Simulation summary

Pd2PtIn3 in P-3m1
functional: PET-OMAD-S (machine-learned potential)
shear modulus (Hill average): 31.66 GPa
Young's modulus (Hill average): 87.94 GPa
highest zone-centre vibration of the computed cell: 155.8 cm⁻¹
energy of mixing from PdIn and PtIn in the Pm-3m structure: -9.473 meV/atom
Poisson's ratio (Hill average): 0.389
longitudinal speed of sound in a polycrystal: 3.796 km/s